NiCu2Zn3 (P-3m1), Pt substituting for Cu (site 3 of 3), 1 in 12 | HSE12s | DOS within ~0.4 eV of E_F: 0.268 states/eV per atom